According to r2SCAN meta-GGA, monoclinic CaCdNb4O12 in C2/m (ε = -1.5% along [010], all other strain components zero) has a computed smallest valence-to-conduction band gap at the same k-point of 3.771 eV.
According to r²SCAN+D3(BJ), SnHf2SSe5 in Cm (remark: doubtful) has an electron effective mass m* of 0.62 m_0.